| Formula | Symmetry | Case | Theory | Remark | Smallest eigenvalue of the on-site force-constant matrix of Au [eV/Å²] | Au self-force constant in the principal direction of intermediate stiffness [eV/Å²] | Largest eigenvalue of the on-site force-constant matrix of Au [eV/Å²] |
|---|---|---|---|---|---|---|---|
| zinc-blende GaAs | F-43m | interstitial Au, charge +1 | PBEsol | rough, as an atom is too loosely held to be harmonic | 1.2 | 8.9 | 8.9 |